Simulation summary

HgTlFCl₂ (space group P2₁/m, monoclinic)
functional: LDA
remark: doubtful: it includes the strain energy of another functional's geometry
formation energy per atom: -1.18 eV/atom